Computed values

* 4H-SiC [P63mc], Cl_C–B_C center, 4H polytype, charge +1, spin 1/2, on the hexagonal site of C and the quasi-cubic site of C, about Cs symmetry, nucleus: Si with 4 C at 1.88 to 1.91 Å and 1 Si at 2.61 Å, 2.61 Å from the atom with the most spin: r2SCAN on HSE06 geometries (remark: rough, as it's sensitive to the k-mesh; the isotropic part lacks core polarization) isotropic ²⁹Si hyperfine coupling a -11.2 MHz, axial ²⁹Si hyperfine coupling b (A∥ = a + 2b) -0.98 MHz
* diamond cubic Si [Fd-3m], Ga_Si–Au_Si center, charge 0, spin 1, about C3v symmetry, nucleus: Si with 3 Si at 2.34 to 2.36 Å and 1 Au at 2.42 Å, 2.42 Å from the atom with the most spin, mean of 3 alike: PBEsol on HSE06 geometries (remark: the ground state is unsure; the isotropic part lacks core polarization) isotropic ²⁹Si hyperfine coupling a -31.8 MHz, axial ²⁹Si hyperfine coupling b (A∥ = a + 2b) -11.6 MHz
* HfSiO4 [I41/amd], point defect Sn_Hf, charge -1, spin 1/2, about D2d symmetry, nucleus: Si with 4 O at 1.61 to 1.63 Å, 3.02 Å from the atom with the most spin, mean of 2 alike: PBEsol on HSE06 geometries (remark: this charge is never the stable one; the isotropic part lacks core polarization) isotropic ²⁹Si hyperfine coupling a 2.30 MHz, axial ²⁹Si hyperfine coupling b (A∥ = a + 2b) -0.78 MHz
* sinoite (Si2N2O), point defect Ni_Si, charge -2, spin 1, about C1 symmetry, nucleus: Si with 1 O at 1.64 Å and 3 N at 1.65 to 1.76 Å, 3.16 Å from the atom with the most spin: r2SCAN on HSE06 geometries (remark: the isotropic part lacks core polarization) isotropic ²⁹Si hyperfine coupling a 2.58 MHz, axial ²⁹Si hyperfine coupling b (A∥ = a + 2b) 0.38 MHz